We ran DFT (r2SCAN) on Ag₂TaNbO₆ [C2/m] and found that its elastic shear modulus is 26 GPa and its elastic modulus (E) is 69 GPa.

We ran DFT (r2SCAN) on CuAlSn₂As₄ [I4̄2m] and found that its elastic shear modulus is 36 GPa and its elastic modulus (E) is 92 GPa.

When bismuth(III) arsenate (BiAsO₄) [I4₁/amd] is calculated with DFT (r2SCAN), the elastic shear modulus is 36 GPa and the elastic modulus (E) is 98 GPa.

When Hf3Ti3C5O [Cm] is calculated with DFT (r2SCAN), the elastic shear modulus is 185 GPa and the elastic modulus (E) is 437 GPa.

We ran DFT (r2SCAN) on Fe₂CoNiAs₈ [P1̄] and found that its elastic shear modulus is 95 GPa and its elastic modulus (E) is 230 GPa.

We ran DFT (r2SCAN) on FeHfN₂ [P3m1] and found that its elastic shear modulus is 95 GPa and its elastic modulus (E) is 247 GPa.

When CaAgMo₂O₈ [P2₁] is calculated with r2SCAN+U, the elastic shear modulus is 21 GPa and the elastic modulus (E) is 58 GPa.

When Ti₂₆Ta₃Nb₃N₃₂ [R3m] is calculated with DFT (r2SCAN), the elastic shear modulus is 189 GPa and the elastic modulus (E) is 468 GPa.